Computed values

Within optB88-vdW//r²SCAN+rVV10, the reaction O-H* + Ru(tmm)(CO)3 → O-Ru(CO)3(tmm·H)* (Ru(tmm)(CO)3 = tricarbonyl(trimethylenemethane)ruthenium) at a full inhibitor layer of trimethoxy(propyl)silane (bound by Si(nPr)(OMe)3 + H* → SiC5H13O2* + CH4O; 2.8 per nm²), less one molecule per cell, on amorphous SiO2 surface bearing 4.1 OH groups per nm² (1.45 nm² cell) (remark: not checked against measurements; an unconfirmed saddle; one patch of a glass that a learned potential made; the slab has a lower form) is found to have a transition-state energy (relative to the separated reactants) of 0.43 eV, an activation barrier (from the adsorbed state) of 1.52 eV and a shift of the transition-state energy by the inhibitor (inhibited less uninhibited surface, each at its best site) of 0.53 eV.